Computed values

Compound; Case; Method; Remark; BE(O 1s) relative to E_vac of the surface prior to adsorption (single-line experimental calibration) [eV]; O 1s CLS relative to the substrate component [eV]; Initial-state part of BE(O 1s) − BE(substrate O 1s) [eV]; O 1s XPS shift due to final-state effects, measured from the substrate's own peak [eV]
amorphous SiO2 with 4.1 OH per nm²; "surface O atom (bonded to Si, and to Al of the adsorbate; 0.1 Å below the adsorbate-free surface's top heavy atom) beside reacted AlEt3 (split into C4H10Al (on O) and C2H5 (on Si)), coverage 0.69 per nm²"; r2SCAN ΔSCF on r2SCAN+rVV10 geometries; "its lab check passed, but had no case like this; one small patch, and a learned potential made the glass; the surface is metastable, as it has a lower form; other products may be lower"; 537.09; -1.12; -0.96; -0.16